## Ba$_4$Zr$_2$SnPbO$_{12}$ (space group I4/mmm)
SevenNet-0 (machine-learned potential) results
VRH shear modulus G: 77.30 GPa
aggregate Young's modulus Y (VRH): 194.1 GPa
Γ-point frequency of the computational cell's topmost phonon branch: 740.9 cm-1
Ba$_2$ZrPbO$_6$–Ba$_2$ZrSnO$_6$ mixing energy (P4/mmm endmembers as reference): 2.413 meV/atom

## CdZrSb2 (space group P3m1)
DFT-PBEsol results
VRH shear modulus G: 12.66 GPa
aggregate Young's modulus Y (VRH): 34.68 GPa
elastic stiffness constant C$_{11}$: 57.39 GPa
elastic stiffness constant C$_{12}$: 48.13 GPa
elastic stiffness constant C$_{13}$: 25.58 GPa

## ordered RuGe$_{0.5}$Si$_{0.5}$ (space group P2$_1$)
PET-MAD-S 1.6 (machine-learned potential) results
VRH shear modulus G: 68.84 GPa
aggregate Young's modulus Y (VRH): 180.0 GPa

## Sr$_4$MgZnN$_4$ (space group Cmmm)
SevenNet-l3i5 (machine-learned potential) results
VRH shear modulus G: 29.64 GPa
aggregate Young's modulus Y (VRH): 75.98 GPa
Γ-point frequency of the computational cell's topmost phonon branch: 723.2 cm-1
Sr$_2$ZnN$_2$–Sr$_2$MgN$_2$ mixing energy (I4/mmm endmembers as reference): 6.972 meV/atom
Poisson's ratio (Hill): 0.282
polycrystalline P-wave velocity: 4.861 km s⁻¹